First-principles data

## F₂NbO₂Tl (Amm2)
r2SCAN+rVV10 results
formation energy: -2.7 eV/atom

## CaCuNiP₂ (I4̄m2), (112) surface plane, spin polarisation off
r2SCAN results
surface energy: 1.0 J/m²

## Ag₃Al₁₀Na₄Si₄ (I4/mmm), spin-orbit: if heavy
phonons alone in r2SCAN, at 300 K results
intrinsic (phonon-limited) resistivity ρ_e-ph at T = 300 K (r²SCAN plus SOC correction, if any): 26.30 μΩ cm
electronic mean free path ℓ at T = 300 K from r²SCAN, with any spin–orbit coupling correction included: 15.2 nm

## Cu₂S₂SiTe₂Zn (C2)
r2SCAN results
volume per atom: 22 A^3/atom

## CaO₂Zn (Cmc2₁)
r2SCAN results
formation energy: -2.4 eV/atom

## AlB2-type ytterbium diboride
r2SCAN results
remark: the magnetic order is undecided
total magnetic moment per atom: 0.0 Bohr magnetons per atom

## B₆BeSiZr₄ (Pmm2)
r2SCAN results
electrical resistivity of a square nanowire 8 nm wide at 300 K (r2SCAN): 32.8 μΩ cm

## AsGaGe₂Si₄ (I4̄)
r2SCAN results
total magnetic moment per atom: 0.0 Bohr magnetons per atom

## LiS₂Sc (P6₃mc), temperature: 300, grain: 20
Boltzmann equation in r2SCAN+rVV10 results
lattice thermal conductivity (κ_xx + κ_yy + κ_zz)/3 at 300 K (r2SCAN, BTE): 11.54 W/(m·K)
r2SCAN BTE phonon thermal conductivity κ_ph in the direction of poorest heat conduction at 300 K: 5.70 W/(m·K)
lattice thermal conductivity anisotropy ratio κ_max/κ_min at 300 K (BTE, r2SCAN): 2.54
mean relative phonon linewidth at 300 K (BTE, r2SCAN): 1.40 %
wave-like tunneling fraction of the lattice thermal conductivity at 300 K from the Boltzmann transport equation with r2SCAN: 1.17 %
r²SCAN+rVV10 κ_l,avg at T = 300 K and grain size d = 20 nm: 4.5 W/(m·K)

## LaBi2 (Cmce)
r2SCAN+rVV10 results
ρ_calc: 9.35 g/cm3
energy relative to competing phases: 10 meV per atom
cohesive energy per atom: 3.98 eV/atom
D(E_F): 0.30 per eV per atom

## GeHgSe (P2₁/m)
r2SCAN+rVV10 results
ρ_calc: 8.02 g/cm3
energy relative to competing phases: 70 meV per atom
cohesive energy per atom: 2.60 eV/atom
D(E_F): 0.09 per eV per atom

## B₂GeMo₄Tc (I4/mcm), (213) surface plane
r2SCAN results
surface energy: 2.5 J/m²

## As₆Ba₃Ge₄ (C2/m), temperature: 300, bands: hse06, doping: 19
Boltzmann transport at a constant relaxation time (r2SCAN's bands fitted to HSE06's, with spin-orbit coupling) results
p-type Seebeck coefficient S (10¹⁹ cm⁻³, 300 K, CRTA): 238 μV/K
transport effective mass at a hole density of 10¹⁹ cm⁻³ and 300 K: 0.42 m0
Fermi surface complexity factor at a hole concentration of 10¹⁹ cm⁻³ and 300 K: 1.8
power factor S²σ at optimal hole doping at 300 K for a relaxation time of 10 fs: 4.5 μW/(cm K²)
p-type PF_max (best axis, 300 K, τ = 10 fs): 8.8 μW/(cm K²)
best-to-worst-axis S²σ ratio at 300 K, at the hole concentration that maximizes the best-axis S²σ: 6.7

## cesium stannate (C2/m)
a fit to the RPA's screening (on r2SCAN's bands) results
range-separation parameter of the model dielectric function: 1.26 Å⁻¹

## ordered Mg₀.₂₅Cd₀.₅Zn₀.₂₅Sb (Pc), (010) surface plane
r2SCAN results
surface energy: 0.4 J/m²

## ordered Cd₀.₂₅Zn₀.₇₅Se (P6₃mc), (101̄0) surface plane
r2SCAN+rVV10 results
surface energy: 0.5 J/m²